First-principles data

| compound | space group | case | method | remark | result |
|---|---|---|---|---|---|
| La₂CuSi | Amm2 | - | PBEsol | without LO-TO splitting | highest-frequency Γ mode without LO–TO splitting 295 cm^-1 |
| TaNbCu₃Al₃ | P4mm | (001) in-plane biaxial strain of -3% | HSEsol | - | computed bandgap energy 0.0 eV |